We ran DFT (PBEsol) on Ag6 In1 Sb1 (space group Pmm2, orthorhombic) and found that its D(E) averaged from about 0.4 eV below to about 0.4 eV above E_F is 0.276 states/eV per atom.

When a neutral H_i center in Ca1 O6 Pb2 Pt1 (space group Cmmm, orthorhombic) (30 atoms/cell) is calculated with r2SCAN meta-GGA, the D(E) averaged from about 0.4 eV below to about 0.4 eV above E_F is 0.090 states/eV per atom.

We ran DFT-LDA on a Cl_O center in O1 Y3 (space group R-3c, rhombohedral) (1 of 8 replaced) and found that its D(E) averaged from about 0.4 eV below to about 0.4 eV above E_F is 1.111 states/eV per atom.

When Hf3 Ni4 Ti3 Zn2 (space group I4/mmm, tetragonal) is calculated with DFT (PBEsol), the D(E) averaged from about 0.4 eV below to about 0.4 eV above E_F is 1.135 states/eV per atom.

When a Zn_Al center in C11b Cr2Al (1 of 9 replaced) is calculated with r2SCAN meta-GGA, the D(E) averaged from about 0.4 eV below to about 0.4 eV above E_F is 0.719 states/eV per atom.

We ran DFT (PBEsol) on Al2 Cu1 Ni1 (space group Fm-3m, cubic) and found that its D(E) averaged from about 0.4 eV below to about 0.4 eV above E_F is 0.232 states/eV per atom.

When Co7 Cu1 Ta3 Ti1 (space group P3m1, trigonal) is calculated with r2SCAN meta-GGA (remark: doubtful), the D(E) averaged from about 0.4 eV below to about 0.4 eV above E_F is 1.046 states/eV per atom, the spin polarization near the Fermi level is -8.12 % and the maximum local spin moment is 1.608 μ_B.

We ran GAM on Al5 Mo1 (space group R-3c, rhombohedral) and found that its D(E) averaged from about 0.4 eV below to about 0.4 eV above E_F is 0.271 states/eV per atom.

When Ag18 Ca9 Cd2 Ga16 (space group Cm, monoclinic) (pair in the middle configuration) is calculated with r2SCAN+SOC, the D(E) averaged from about 0.4 eV below to about 0.4 eV above E_F is 0.465 states/eV per atom.

We ran HSE12 on a neutral Y_i center in As1 Sb1 Se2 Y4 (space group P2/m, monoclinic) (32 atoms/cell) and found that its D(E) averaged from about 0.4 eV below to about 0.4 eV above E_F is 0.322 states/eV per atom.

We ran TASK on a Zn_Al center in Al2 O9 Sr3 Zr1 (space group P-3m1, trigonal) (1 of 4 replaced) and found that its D(E) averaged from about 0.4 eV below to about 0.4 eV above E_F is 0.632 states/eV per atom.

When a P_C center in β-Mn-type Mo3Al2C (1 of 4 replaced) is calculated with r2SCAN+D3(BJ), the D(E) averaged from about 0.4 eV below to about 0.4 eV above E_F is 0.624 states/eV per atom.

We ran r2SCAN+SOC on Zn substituting for Ga (12-fold site) in La3Ga3Al8 (space group Immm) (1 in 9) and found that its D(E) averaged from about 0.4 eV below to about 0.4 eV above E_F is 0.311 states/eV per atom.

When a Zn_In center in Au1 In1 Sn1 (space group F-43m, cubic) (1 of 8 replaced) is calculated with DFT-LDA (remark: doubtful), the D(E) averaged from about 0.4 eV below to about 0.4 eV above E_F is 0.337 states/eV per atom.

We ran HSE06 hybrid DFT on a neutral Sr_i center in Se5 Sr4 Y1 (space group I4/m, tetragonal) (30 atoms/cell) and found that its D(E) averaged from about 0.4 eV below to about 0.4 eV above E_F is 0.287 states/eV per atom.

When an In_Sn center (site 1 of 3) in ordered Si0.5Ge0.125Sn0.375 (space group P3m1, trigonal) (x_In = 8.33%) is calculated with DFT-LDA, the D(E) averaged from about 0.4 eV below to about 0.4 eV above E_F is 0.129 states/eV per atom.